First-principles data

Q: What does r²SCAN with HSE06 band edges give for a Na-on-Ge substitution (Na<sub>Ge</sub>) in zinc-blende GeSi (remark: not converged with the cell's size)?
A: The trap level E<sub>t</sub> − E<sub>v</sub> (-2/-1) is 0.78 eV and the trap depth E<sub>c</sub> − E<sub>t</sub> (-2/-1) is 0.31 eV.

Task: estimate the r²SCAN+rVV10 result for Sn-doped polar orthorhombic ZrO<sub>2</sub> (Pca2₁) with Sn on 18.8% of cation sites (cell relaxed to zero stress, single Zr<sub>26</sub>Sn<sub>6</sub>O<sub>64</sub> SQS, all units switched together via the tetragonal structure) (remark: not checked against measurements).
Answer: transition-state energy for polarization switching, relative to the initial polar state 35.6 meV per formula unit, energy offset of the reversed-polarization state from the starting state, without dopant migration 1.5 meV per formula unit and half of the polarisation reversal 2P_s along the c-axis 44.7 μC/cm2